{"formula": "reaction Co(acac)3* → Co(acac)2* + acac* on Co/Si-terminated CoSi(100) precovered with 5.1 Cl per nm²", "case": "1.56 nm² cell, acac: acetylacetonate", "xc": "harmonic transition-state theory on RPBE//rev-vdW-DF2", "remark": "only an estimate, as no saddle converged; may be too fast, as any rise to the separated fragments isn't counted; the reactant is unbound in this method, so this means little", "log10(k1/s⁻¹), forward step, T = 200 °C": -33.8, "log10(k1/s⁻¹), forward step, T = 300 °C": -26.2, "log10(k1/s⁻¹), forward step, T = 400 °C": -20.8}
{"formula": "the transition state for diffusion of Cl into the Sc-terminated ScSi(010) surface", "case": "axes c < a < b, 1.7 Cl atoms/nm², between its most stable site on the surface and that 2.15 to 4.3 Å deep", "xc": "rev-vdW-DF2", "remark": "the saddle leads to a state with a displaced host atom", "maximum host-atom displacement [Å]": 1.97, "lattice distortion energy of the host [eV]": 4.35}
{"formula": "formation of IrH2(NH2)(PF3)3 from IrH(PF3)3 and NH3 by gas-phase oxidative addition", "xc": "PBE0-D3(BJ)//ωB97X-D3(BJ)", "remark": "the same calculation in ωB97M-V missed its lab check on transition metals' reaction enthalpies; a species has a lower, rearranged form; strong spin-orbit coupling is left out; the path may end in a higher isomer of the product; a species is a high-lying triplet, not what would really form", "enthalpy of reaction at 298 K [kJ/mol]": 219.6}
{"formula": "2H-aluminium nitride", "case": "point defect Li_Al, charge +1, spin 3/2, about C3v symmetry, nucleus: Al with 4 N at 1.87 to 1.91 Å, 3.14 Å from the atom with the most spin, mean of 3 alike", "xc": "HSE06", "remark": "the isotropic part lacks core polarization", "isotropic hyperfine parameter a for ²⁷Al [MHz]": -2.26, "b(²⁷Al) = (A∥ − A_iso)/2 [MHz]": 0.34}
{"formula": "baddeleyite-type hafnium dioxide", "case": "(Ti_Hf + N_i) complex, net magnetization 0 μB (q = +3), 1 μB (q = +2), metastable geometry for q = +3", "xc": "HSE06", "remark": "the host also self-traps holes; such barriers missed their lab check, and real ones can be far lower", "classical hole capture barrier at charge +2 from the configuration coordinate diagram [eV]": 0.00, "Marcus-theory energy barrier to hole capture, initial charge +2 [eV]": 0.00}
{"formula": "SiH3SiH2SiH2 on the Si-terminated (111) surface of CoSi2 precovered with 9.0 Cl/nm²", "case": "cell cross-section 1.12 nm^2", "xc": "r²SCAN+rVV10//rev-vdW-DF2", "remark": "the same calculation in rev-vdW-DF2 missed its lab check on clean surfaces; the surface itself rearranges; the layer rearranges into a higher form than its reference, and a lower one may exist; may include a further rebuilding of the surface", "formation energy relative to SiH4(g) and H2(g) [eV]": 0.61}
{"formula": "a-InZnO (In:Zn = 1:2)", "case": "O atom (neighbours Zn at 1.96 Å (which has 4 O), In at 2.06 Å (5 O), Zn at 2.20 Å (4 O), In at 2.38 Å (6 O); 2.43 Å from the defect) at interstitial H (charge -1; as H on metal; nearest metals Zn at 1.7 Å, Zn at 2.0 Å, In at 2.0 Å, In at 2.8 Å and Zn at 3.3 Å)", "xc": "HSE06 ΔSCF on r²SCAN geometries", "remark": "not checked against measurements; a learned potential made the glass; it may ionize in a larger cell; usually not the lowest form at this charge; without the cell's charged background, about 0.2 eV higher per unit of positive charge", "ΔBE(O 1s) relative to the O mean in the defect-free film [eV]": -0.14}
{"formula": "a Si dangling bond (backed by two Si and one O) near the interface of HfO2 on Si(001)", "case": "0.4 Å into the Si from interface 1, the upper (001) face of Si against HfO2, total charge 0, reaction: Si-F + H2O → Si-OH + HF", "xc": "r2SCAN", "remark": "one path at one site in one model; an end point may not be fully relaxed; more than one step, with one saddle converged; not checked against measurements", "activation energy of the forward reaction [eV]": 0.73, "Ea,rev [eV]": 0.05}
{"formula": "Zn substituting for Ni at the Σ9 (221)[1-10] symmetric tilt grain boundary in CsCl-type NiAl", "case": "substituting on the most open Ni site, one solute atom per 0.74 nm²", "xc": "r2SCAN", "remark": "not checked against measurements", "segregation energy relative to a substitutional site in bulk NiAl (negative = favorable segregation) [eV]": -0.41}
{"formula": "monoclinic zirconium oxide", "sg": "P21/c, No. 14", "case": "(La_Zr + Ti_Zr) complex, charge -2, spin 1/2, about C1 symmetry, nucleus: Zr with 7 O at 2.05 to 2.32 Å, 3.55 Å from the atom with the most spin", "xc": "DD-PBE0 on HSE06 geometries", "remark": "hardly checked against measurements for such a metal; the isotropic part lacks core polarization", "b(⁹¹Zr) (axial hf coupling, A∥ = a + 2b) [MHz]": -0.35}
{"formula": "a-GaZnO (Ga:Zn = 2:1)", "case": "Ga atom (neighbours O at 1.82, 1.84, 1.88 and 1.89 Å; nearest metal Ga at 2.94 Å; 4.28 Å from the defect) at an O vacancy holding one H (charge 0; as H on metal; the missing O was bonded to 2 Ga and 1 Zn; nearest metals Ga at 1.8 Å, Ga at 2.0 Å, Zn at 2.4 Å, Ga at 3.6 Å and Ga at 3.6 Å)", "xc": "HSE06 on r²SCAN geometries", "remark": "not checked against measurements; a learned potential made the glass; it may ionize in a larger cell; this method's Ga and In couplings were 30 to 70% too small in two measured radicals; the isotropic part lacks core polarization; this form is never the stable one in HSE06", "isotropic component of the ⁶⁹Ga hyperfine coupling tensor [MHz]": 84.0, "principal value of A(⁶⁹Ga) with the smallest magnitude [MHz]": 81.0, "⁶⁹Ga hyperfine principal value (intermediate in magnitude) [MHz]": 81.0, "⁶⁹Ga hyperfine principal value (largest in magnitude) [MHz]": 90.0}
{"formula": "orthorhombic disilicon dinitride oxide", "sg": "Cmc21, No. 36", "case": "point defect Cu_Si, spin magnetic moments of 4 and 3 μB in charge states +1 and 0, respectively", "xc": "DD-r²SCAN", "remark": "such barriers missed their lab check, and real ones can be far lower", "Marcus-theory energy barrier to hole capture, initial charge 0 [eV]": 0.06}